Calculated properties

With r2SCAN+U, we obtain for rutile-type CrO2 a magnetic moment per atom of 0.67 μB/atom. When CrO2 (P42/mnm) is measured, the saturation moment per atom is 0.69 μB (rutile).

With r2SCAN+rVV10, we obtain for WIrGa (F-43m) a magnetic moment per atom of 0.00 μB/atom.

Calculations on YThSe2 (R-3m) with DFT (PBEsol) yield a magnetic moment per atom of 0.00 μB/atom.

With r2SCAN meta-GGA, we obtain for MgAg3 (P63/mmc) a magnetic moment per atom of 0.00 μB/atom.

Calculations on Hf2Re3Co (R-3m) with r2SCAN meta-GGA yield a magnetic moment per atom of 0.33 μB/atom.

With r2SCAN+rVV10, we obtain for LaSbSe (I4/mmm) a magnetic moment per atom of 0.00 μB/atom.

Calculations on BaCdCl4 (I41/a) with r2SCAN+D3 yield a magnetic moment per atom of 0.00 μB/atom.

Calculations on Y3Zn11 (Immm) with r2SCAN meta-GGA yield a magnetic moment per atom of 0.00 μB/atom.

Calculations on V2OsBe3 (P63/mmc) with r2SCAN meta-GGA yield a magnetic moment per atom of 0.00 μB/atom.

Calculations on CaNiCu2Zn2 (Amm2) with r2SCAN meta-GGA yield a magnetic moment per atom of 0.00 μB/atom.

Calculations on Zn4P5I (I-4) with r2SCAN meta-GGA yield a magnetic moment per atom of 0.00 μB/atom.

With vdW-DF-cx, we obtain for rhombohedral BiAlO3 a magnetic moment per atom of 0.00 μB/atom.

Calculations on MgSc2S4 (P2/m) with r2SCAN+rVV10 yield a magnetic moment per atom of 0.00 μB/atom.

Calculations on CuI (C2/m) with HSE06+D3 yield a magnetic moment per atom of 0.00 μB/atom.

With HSE06 hybrid DFT, we obtain for YCuTe2 (P63mc) a magnetic moment per atom of 0.00 μB/atom.

With DFT (PBEsol), we obtain for GaGeTe (R-3m) a magnetic moment per atom of 0.00 μB/atom.